First-principles data

Pt₃NiSi₄ in Pm / PBE / lattice parameter a 5.500 Å / cell parameter along the b axis 3.570 Å / lattice parameter c 5.948 Å / conventional unit-cell parameter β 90.21 degrees